DFT results

[r²SCAN+U] NiCuNa2F7 (No. 74): volume = 12.0 Å³ per atom